With rev-vdW-DF2, we obtain for Ru(CH$_{2}$CHCCH$_{2}$)* → Ru* + CH$_{2}$CHCCH$_{2}$* on the Ru(10$\bar{1}$5) surface (remark: this method puts whole depositions too far uphill) a reaction energy (each species adsorbed separately) of -0.01 eV.
Calculations on the decomposition step of surface-bound cyclic CCH$_{2}$CH(O)CHCHCH to cyclic CCHCH(O)CHCHCH plus adsorbed H on Mo(110) with r2SCAN+rVV10//rev-vdW-DF2 (remark: not checked against measurements) yield a reaction energy (each species adsorbed separately) of -0.27 eV.